crystal & theory & remark & adatom–Ag bond length (shortest) at the most stable site [Å] & zad − z_top(clean) at the lowest-energy site [Å] & Bader charge at the lowest-energy site [e] & magnitude of the Hirshfeld atomic spin population N↑ − N↓ of the adatom at the minimum-energy site [μB] \\
\hline
a single Ir adatom on Ag(111) under 3% of biaxial compression & r²SCAN+rVV10 & functionals disagree on its spin & 2.58 & 1.94 & -0.28 & 1.38 \\